Computed values

* orthorhombic MoNbSiGe (Pmm2, orthorhombic): HSE06 density of states within about 0.2 eV of the Fermi level 0.430 states/eV per atom